First-principles data

When Na2BaSi2O6 in P21 is calculated with DFT (r2SCAN), the calculated density is 3.60 g/cm³, the ΔE vs. competing phases is 8 meV atom⁻¹ and the atomization energy per atom is 5.64 eV/atom.